{"compound": "rhombohedral NiSnBi intermetallic", "space_group": "R3̄m, #166", "method": "BEEF-vdW", "remark": "doubtful: it includes the strain energy of another functional's geometry", "enthalpy of formation [eV/atom]": -0.04}
{"compound": "tetragonal SrLa₃Au₄ intermetallic", "space_group": "P4/mmm, #123", "method": "r²SCAN+SOC", "density of states within about 0.4 eV of the Fermi energy [states/eV per atom]": 0.721}
{"compound": "orthorhombic Li₄TeSeO₈", "space_group": "P222₁, #17", "method": "LDA", "remark": "doubtful: it includes the strain energy of another functional's geometry", "ΔE_mix vs. P4122 Li₂TeO₄ and P4122 Li₂SeO₄ [meV atom⁻¹]": 6.728}
{"compound": "monoclinic La₂Pt₃Zn₂ intermetallic", "space_group": "P2₁/m, #11", "system": "Zn-site Ga, site fraction 1/8", "method": "GGA-PBEsol", "density of states within about 0.4 eV of the Fermi energy [states/eV per atom]": 0.528}
{"compound": "tetragonal La₂ZrPd₉ intermetallic", "space_group": "P4/mmm, #123", "system": "neutral Pd self-interstitial, relative to the pure elements, supercell of 24 atoms", "method": "SG4", "ΔEf [eV]": 2.42}
{"compound": "rhombohedral TiIr₂RhAl₄ intermetallic", "space_group": "R3̄m, #166", "system": "(112̄0) face, t_film = 6.4 Å", "method": "GGA-PBEsol", "remark": "not the ground state", "density of states within about 0.2 eV of the Fermi energy [states/eV per atom]": 0.665, "largest atomic spin magnetic moment [μB]": 0.000}
{"compound": "NaAgCl6", "space_group": "P-1", "system": "neutral Cl vacancy (3-fold site), 32-atom cell", "method": "r²SCAN+D3(BJ)", "net μ_spin per cell [μB]": 1, "largest atomic spin magnetic moment [μB]": 0.332}
{"compound": "monoclinic Mg₃Au₂Zn₄ intermetallic", "space_group": "C2/m, #12", "system": "(010) face, t_film = 8.5 Å", "method": "GGA-PBEsol", "remark": "doubtful", "density of states within about 0.2 eV of the Fermi energy [states/eV per atom]": 0.460}
{"compound": "monoclinic In₄Ga₃AlAs₈ (indium gallium aluminum arsenide)", "space_group": "Pm, #6", "system": "neutral In monovacancy (site 3 of 4), relative to the pure elements, supercell of 32 atoms", "method": "PET-OMat-S (machine-learned potential)", "ΔEf [eV]": 3.05}
{"compound": "InTaO4", "space_group": "I41md", "method": "MVS", "median optical transition energy E_med [eV]": 8.256}
{"compound": "WSe6ICl6", "space_group": "P-1", "system": "neutral Cl-on-Se antisite (site 3 of 3), 28-atom cell", "method": "r²SCAN+D3(BJ)", "average outward breathing displacement of the defect's nearest neighbours [angstrom]": 0.343, "largest displacement of a host atom [angstrom]": 0.568}
{"compound": "orthorhombic Ba₂GeO₄", "space_group": "Ama2, #40", "method": "SevenNet-0 (machine-learned potential)", "enthalpy of formation [eV/atom]": -2.47}
{"compound": "monoclinic Mg₃Cd₂Zn₃O₈ (magnesium cadmium zinc oxide)", "space_group": "Pm, #6", "system": "Zn-site Al (site 3 of 3), site fraction 1/6", "method": "vdW-DF2", "remark": "doubtful: it includes the strain energy of another functional's geometry", "substitution energy [eV]": -3.73}
{"compound": "LaPt", "space_group": "Fm-3m", "system": "(110) surface, 16.8 Å film", "method": "sX-LDA", "work function [eV]": 3.34}
{"compound": "hexagonal Hf₂Mn₃Ga intermetallic", "space_group": "P6₃/mmc, #194", "system": "(101̄0) face, t_film = 4.2 Å", "method": "GGA-PBEsol", "density of states within about 0.2 eV of the Fermi energy [states/eV per atom]": 1.290, "spin polarization near the Fermi level [%]": -8.23, "largest atomic spin magnetic moment [μB]": 3.201}
{"compound": "triclinic Cu₂CdSiSe₂Te₂", "space_group": "P1, #1", "method": "HSE", "atomic volume [Å³ per atom]": 25.4}
{"compound": "tetragonal Y₂PtAl intermetallic", "space_group": "P4/mmm, #123", "method": "MACE-MPA-0 (machine-learned potential)", "G_Hill [GPa]": 32.77, "Hill-averaged Young's modulus [GPa]": 86.80, "elastic stiffness coefficient c11 [GPa]": 124.2, "elastic stiffness coefficient c12 [GPa]": 65.97, "elastic stiffness coefficient c13 [GPa]": 69.72, "elastic stiffness coefficient c33 [GPa]": 90.94}
{"compound": "hexagonal Ti₂AlN (titanium aluminum nitride)", "space_group": "P6₃/mmc, #194", "system": "Ti-site Nb, site fraction 1/16", "method": "GGA-PBEsol", "density of states within about 0.4 eV of the Fermi energy [states/eV per atom]": 0.432}
{"compound": "tetragonal Mg₈Bi intermetallic", "space_group": "I4/mmm, #139", "system": "neutral Mg monovacancy (next to 2 Bi and 10 Mg), supercell size: 72 atoms, chemical potential limit: Mg-rich", "method": "vdW-DF-C09", "remark": "doubtful: it includes the strain energy of another functional's geometry", "ΔEf [eV]": 0.65}
{"compound": "tetragonal Hf₄PdGa intermetallic", "space_group": "P4/mcc, #124", "system": "Pd-site Cd, site fraction 1/4", "method": "HSE", "substitution energy [eV]": 2.22}
{"compound": "Mn2IrCo2PtAl2", "space_group": "P-4m2", "system": "Fe substituting for Co (site 1 of 2), 1 in 8", "method": "PBEsol+DMFT", "maximum dynamically screened moment of a d shell in the paramagnetic state [μB]": 3.574, "maximum equal-time d-shell moment [μB]": 3.732}
{"compound": "orthorhombic V₇Al intermetallic", "space_group": "Cmmm, #65", "method": "r²SCAN", "length of lattice vector a [angstrom]": 6.040, "cell parameter along the b axis [angstrom]": 8.589, "lattice constant c [angstrom]": 4.150}
{"compound": "monoclinic NiAuSn₃ intermetallic", "space_group": "P2₁/c, #14", "system": "(100) face, t_film = 13.1 Å", "method": "r²SCAN+rVV10", "work function [eV]": 4.57}
{"compound": "tetragonal Ba₂CuZnO₄ (barium copper zinc oxide)", "space_group": "P4/mmm, #123", "system": "Cu-site Al, site fraction 1/4", "method": "r²SCAN+SOC", "density of states within about 0.4 eV of the Fermi energy [states/eV per atom]": 0.140}